Simulation summary

## cubic molybdenum (Im-3m, no. 229), free-standing 1.69 nm diameter [100] nanowire, periodic cell of 45 atoms, current parallel to the wire, at 300 K
PBEsol on rescaled r2SCAN geometries results
remark: not checked against measurements
ballistic conductance: 33.3 G₀
G_ballistic/A: 1.17 ×10¹⁵ S/m²
Sharvin conductance per unit area relative to the bulk value: 0.892
σ/σ_bulk in the constant relaxation time approximation with τ = τ_bulk: 0.498

## cubic gold (Fm-3m, no. 225), free-standing 0.73 nm diameter [110] nanowire, periodic cell of 7 atoms, current parallel to the wire, at 300 K
PBEsol + non-self-consistent spin-orbit coupling on rescaled r2SCAN geometries results
remark: not checked against measurements
ballistic conductance: 5.23 G₀
G_ballistic/A: 0.983 ×10¹⁵ S/m²
Sharvin conductance per unit area relative to the bulk value: 1.07
σ/σ_bulk in the constant relaxation time approximation with τ = τ_bulk: 1.11

## hexagonal tantalum nitride (P-6m2, no. 187), free-standing 0.43 nm diameter [2-1-10] nanowire, 4-atom Ta2N2 repeat unit, axial transport at 300 K
DFT (r2SCAN) results
remark: not checked against measurements; magnetic here, unlike the bulk, perhaps spuriously
ballistic conductance G_b with E_F shifted by -0.2 eV: 1.36 G₀
ballistic conductance G_b with E_F shifted by -0.1 eV: 1.47 G₀
ballistic conductance G_b with E_F shifted by +0.1 eV: 1.50 G₀
ballistic conductance G_b with E_F shifted by +0.2 eV: 1.49 G₀

## cubic rhodium aluminide (Pm-3m, no. 221), free-standing 0.8 nm diameter [110] nanowire, 16-atom Al8Rh8 repeat unit, axial transport at 300 K
PBEsol + non-self-consistent spin-orbit coupling on rescaled r2SCAN geometries results
remark: not checked against measurements
ballistic conductance G_b with E_F shifted by -0.2 eV: 4.22 G₀
ballistic conductance G_b with E_F shifted by -0.1 eV: 3.76 G₀
ballistic conductance G_b with E_F shifted by +0.1 eV: 4.96 G₀
ballistic conductance G_b with E_F shifted by +0.2 eV: 6.39 G₀

## Nb (Im-3m), free-standing 0.99 nm diameter [111] nanowire, 12 atoms per repeat, 300 K, current along the wire
PBEsol on rescaled r2SCAN geometries results
remark: not checked against measurements; the relaxation wasn't fully converged; functionals differ widely on its moments
ballistic conductance G_b with E_F shifted by -0.2 eV: 8.46 G₀
ballistic conductance G_b with E_F shifted by -0.1 eV: 12.4 G₀
ballistic conductance G_b with E_F shifted by +0.1 eV: 9.31 G₀
ballistic conductance G_b with E_F shifted by +0.2 eV: 10.7 G₀

## tetragonal dimolybdenum nitride (I4_1/amd, no. 141), free-standing 0.46 nm diameter [100] nanowire, 6-atom Mo4N2 repeat unit, axial transport at 300 K
DFT (r2SCAN) results
remark: not checked against measurements; magnetic here, unlike the bulk, perhaps spuriously; another spin state competes
ballistic conductance G_b with E_F shifted by -0.2 eV: 2.21 G₀
ballistic conductance G_b with E_F shifted by -0.1 eV: 2.48 G₀
ballistic conductance G_b with E_F shifted by +0.1 eV: 1.61 G₀
ballistic conductance G_b with E_F shifted by +0.2 eV: 1.87 G₀

## hexagonal osmium (P6_3/mmc, no. 194), free-standing 0.46 nm diameter [0001] nanowire, periodic cell of 5 atoms, current parallel to the wire, at 300 K
RPBE on rescaled r2SCAN geometries results
remark: not checked against measurements; the relaxation wasn't fully converged; functionals differ widely on its moments
ballistic conductance: 4.03 G₀
G_ballistic/A: 1.89 ×10¹⁵ S/m²
Sharvin conductance per unit area relative to the bulk value: 1.34
σ/σ_bulk in the constant relaxation time approximation with τ = τ_bulk: 1.03
majority-spin ballistic conductance fraction G_maj/(G_maj + G_min): 62 %

## cubic cobalt (Fm-3m, no. 225), free-standing 0.73 nm diameter [100] nanowire, periodic cell of 14 atoms, current parallel to the wire, at 300 K
DFT-PBEsol results
remark: not checked against measurements
ballistic conductance: 5.59 G₀
G_ballistic/A: 1.03 ×10¹⁵ S/m²
Sharvin conductance per unit area relative to the bulk value: 0.593
σ/σ_bulk in the constant relaxation time approximation with τ = τ_bulk: 0.765
majority-spin ballistic conductance fraction G_maj/(G_maj + G_min): 53 %

## PtSi (Pnma), free-standing 1.03 nm diameter [010] nanowire, 20 atoms per repeat, as Pt10Si10, 300 K, current along the wire
DFT (r2SCAN) results
remark: not checked against measurements
ballistic conductance: 6.11 G₀
G_ballistic/A: 0.566 ×10¹⁵ S/m²
Sharvin conductance per unit area relative to the bulk value: 1.32
σ/σ_bulk in the constant relaxation time approximation with τ = τ_bulk: 0.868

## tetragonal niobium phosphide (I4_1md, no. 109), free-standing 0.66 nm diameter [110] nanowire, 10-atom Nb5P5 repeat unit, axial transport at 300 K
PBEsol + non-self-consistent spin-orbit coupling on rescaled r2SCAN geometries results
remark: not checked against measurements; partly reconstructed from the ideal cut
ballistic conductance: 3.33 G₀
G_ballistic/A: 0.773 ×10¹⁵ S/m²
Sharvin conductance per unit area relative to the bulk value: 12.0
σ/σ_bulk in the constant relaxation time approximation with τ = τ_bulk: 12.2

## cubic cobalt aluminide (Pm-3m, no. 221), free-standing 0.93 nm diameter [110] nanowire, 24-atom Al12Co12 repeat unit, axial transport at 300 K
DFT-PBEsol results
remark: not checked against measurements
ballistic conductance G_b with E_F shifted by -0.2 eV: 6.76 G₀
ballistic conductance G_b with E_F shifted by -0.1 eV: 5.74 G₀
ballistic conductance G_b with E_F shifted by +0.1 eV: 6.30 G₀
ballistic conductance G_b with E_F shifted by +0.2 eV: 5.52 G₀

## cubic ruthenium monosilicide (Pm-3m, no. 221), free-standing 0.48 nm diameter [110] nanowire, 6-atom Ru3Si3 repeat unit, axial transport at 300 K
RPBE on rescaled r2SCAN geometries results
remark: not checked against measurements
ballistic conductance G_b with E_F shifted by -0.2 eV: 2.90 G₀
ballistic conductance G_b with E_F shifted by -0.1 eV: 1.46 G₀
ballistic conductance G_b with E_F shifted by +0.1 eV: 1.15 G₀
ballistic conductance G_b with E_F shifted by +0.2 eV: 1.29 G₀

## orthorhombic iridium monosilicide (Pnma, no. 62), free-standing 0.95 nm diameter [100] nanowire, 28-atom Ir14Si14 repeat unit, axial transport at 300 K
PBEsol on rescaled r2SCAN geometries results
remark: not checked against measurements
ballistic conductance G_b with E_F shifted by -0.2 eV: 4.27 G₀
ballistic conductance G_b with E_F shifted by -0.1 eV: 2.56 G₀
ballistic conductance G_b with E_F shifted by +0.1 eV: 2.82 G₀
ballistic conductance G_b with E_F shifted by +0.2 eV: 2.20 G₀

## hexagonal ruthenium (P6_3/mmc, no. 194), free-standing 0.8 nm diameter [2-1-10] nanowire, periodic cell of 10 atoms, current parallel to the wire, at 300 K
PBEsol + non-self-consistent spin-orbit coupling on rescaled r2SCAN geometries results
remark: not checked against measurements; functionals differ widely on its moments
ballistic conductance G_b with E_F shifted by -0.2 eV: 8.10 G₀
ballistic conductance G_b with E_F shifted by -0.1 eV: 8.36 G₀
ballistic conductance G_b with E_F shifted by +0.1 eV: 10.8 G₀
ballistic conductance G_b with E_F shifted by +0.2 eV: 9.85 G₀

## MoSi2 (I4/mmm), free-standing 0.56 nm diameter [100] nanowire, 6 atoms per repeat, as Mo2Si4, 300 K, current along the wire
PBEsol + non-self-consistent spin-orbit coupling on rescaled r2SCAN geometries results
remark: not checked against measurements; partly reconstructed from the ideal cut; very sensitive to the Fermi level
ballistic conductance: 1.23 G₀
G_ballistic/A: 0.382 ×10¹⁵ S/m²
Sharvin conductance per unit area relative to the bulk value: 3.26
σ/σ_bulk in the constant relaxation time approximation with τ = τ_bulk: 2.20

## cubic nickel monoaluminide (Pm-3m, no. 221), free-standing 1.15 nm diameter [110] nanowire, 36-atom Al18Ni18 repeat unit, axial transport at 300 K
DFT (r2SCAN) results
remark: not checked against measurements; magnetic here, unlike the bulk, perhaps spuriously; functionals differ widely on its moments; its moments gain little, and may vanish with more k-points
ballistic conductance: 10.7 G₀
G_ballistic/A: 0.793 ×10¹⁵ S/m²
Sharvin conductance per unit area relative to the bulk value: 0.771
σ/σ_bulk in the constant relaxation time approximation with τ = τ_bulk: 0.407
majority-spin ballistic conductance fraction G_maj/(G_maj + G_min): 48 %

## hexagonal molybdenum phosphide (P-6m2, no. 187), free-standing 0.63 nm diameter [10-10] nanowire, 12-atom Mo6P6 repeat unit, axial transport at 300 K
DFT (r2SCAN) results
remark: not checked against measurements; partly reconstructed from the ideal cut
ballistic conductance: 1.96 G₀
G_ballistic/A: 0.491 ×10¹⁵ S/m²
Sharvin conductance per unit area relative to the bulk value: 0.827
σ/σ_bulk in the constant relaxation time approximation with τ = τ_bulk: 0.534

## cubic aluminum (Fm-3m, no. 225), free-standing 1.51 nm diameter [100] nanowire, periodic cell of 45 atoms, current parallel to the wire, at 300 K
RPBE on rescaled r2SCAN geometries results
remark: not checked against measurements
ballistic conductance G_b with E_F shifted by -0.2 eV: 26.8 G₀
ballistic conductance G_b with E_F shifted by -0.1 eV: 28.1 G₀
ballistic conductance G_b with E_F shifted by +0.1 eV: 28.3 G₀
ballistic conductance G_b with E_F shifted by +0.2 eV: 29.6 G₀

## cubic platinum (Fm-3m, no. 225), free-standing 0.44 nm diameter [100] nanowire, periodic cell of 4 atoms, current parallel to the wire, at 300 K
RPBE on rescaled PBEsol geometries results
remark: not checked against measurements
ballistic conductance G_b with E_F shifted by -0.2 eV: 2.31 G₀
ballistic conductance G_b with E_F shifted by -0.1 eV: 3.16 G₀
ballistic conductance G_b with E_F shifted by +0.1 eV: 4.00 G₀
ballistic conductance G_b with E_F shifted by +0.2 eV: 4.00 G₀

## tetragonal titanium aluminide (P4/mmm, no. 123), free-standing 0.63 nm diameter [001] nanowire, indices of the four-atom cell, 8 atoms per repeat, as Al4Ti4, 300 K, current along the wire
RPBE on rescaled r2SCAN geometries results
remark: not checked against measurements
ballistic conductance: 2.62 G₀
G_ballistic/A: 0.628 ×10¹⁵ S/m²
Sharvin conductance per unit area relative to the bulk value: 0.877
σ/σ_bulk in the constant relaxation time approximation with τ = τ_bulk: 0.867
majority-spin ballistic conductance fraction G_maj/(G_maj + G_min): 57 %

## cubic iridium (Fm-3m, no. 225), free-standing 1.69 nm diameter [110] nanowire, periodic cell of 43 atoms, current parallel to the wire, at 300 K
PBEsol on rescaled r2SCAN geometries results
remark: not checked against measurements; the k-mesh may miscount a channel
ballistic conductance G_b with E_F shifted by -0.2 eV: 46.9 G₀
ballistic conductance G_b with E_F shifted by -0.1 eV: 43.6 G₀
ballistic conductance G_b with E_F shifted by +0.1 eV: 44.2 G₀
ballistic conductance G_b with E_F shifted by +0.2 eV: 41.4 G₀

## tetragonal tungsten disilicide (I4/mmm, no. 139), free-standing 1.06 nm diameter [100] nanowire, 21-atom W7Si14 repeat unit, axial transport at 300 K
DFT (r2SCAN) results
remark: not checked against measurements; magnetic here, unlike the bulk, perhaps spuriously; functionals differ widely on its moments; its moments gain little, and may vanish with more k-points
ballistic conductance: 4.88 G₀
G_ballistic/A: 0.431 ×10¹⁵ S/m²
Sharvin conductance per unit area relative to the bulk value: 3.35
σ/σ_bulk in the constant relaxation time approximation with τ = τ_bulk: 1.41
majority-spin ballistic conductance fraction G_maj/(G_maj + G_min): 46 %

## cubic cobalt disilicide (Fm-3m, no. 225), free-standing 1.63 nm diameter [110] nanowire, 63-atom Co21Si42 repeat unit, axial transport at 300 K
DFT (r2SCAN) results
remark: not checked against measurements; the k-mesh may miscount a channel
ballistic conductance: 15.5 G₀
G_ballistic/A: 0.574 ×10¹⁵ S/m²
Sharvin conductance per unit area relative to the bulk value: 0.718
σ/σ_bulk in the constant relaxation time approximation with τ = τ_bulk: 0.435

## hexagonal tungsten carbide (P-6m2, no. 187), free-standing 1.54 nm diameter [2-1-10] nanowire, 52-atom W26C26 repeat unit, axial transport at 300 K
PBEsol on rescaled r2SCAN geometries results
remark: not checked against measurements; functionals differ widely on its moments; its moments gain little, and may vanish with more k-points; the k-mesh may miscount a channel
ballistic conductance: 11.6 G₀
G_ballistic/A: 0.488 ×10¹⁵ S/m²
Sharvin conductance per unit area relative to the bulk value: 1.61
σ/σ_bulk in the constant relaxation time approximation with τ = τ_bulk: 1.27